Calculated properties

Task: estimate the r2SCAN+rVV10 result for the Al(Ga)^{0} defect in aluminum gallium nitride (AlGaN2) (R-3m) (supercell size: 28 atoms, reference: pure elements) (remark: doubtful: it includes the strain energy of another functional's geometry).
Answer: E_form -2.43 eV

Task: estimate the PBEsol result for CSi7 (R3m).
Answer: E_form 0.23 eV per atom

Task: estimate the r2SCAN+D4 result for Bi8O8Te3Se (C2/m).
Answer: mixing energy relative to Bi2O2Se and Bi2O2Te in the I4/mmm structure 5.523 meV atom⁻¹

Q: What does PBE give for the (110) surface of VCoSi (F-43m) (5.7 Å film)?
A: The workfunction is 4.41 eV.

Task: estimate the PBEsol result for the (11-20) surface of Al2NP (P3m1) (3.5 Å film).
Answer: ionization potential (IP) 5.77 eV

Q: What does PBEsol give for a sheet of CuSnO2 (P4mm) (2 layers) (remark: doubtful)?
A: The workfunction is 4.92 eV.

Task: estimate the rev-vdW-DF2 result for a freestanding sheet of BN (boron nitride) (P-6m2) (1 ML).
Answer: ionization potential (IP) 5.97 eV

Task: estimate the PW91 result for a (001)-oriented GeSiN2O surface (P21) (thickness t = 9.6 Å).
Answer: theoretical minimum direct band gap 2.927 eV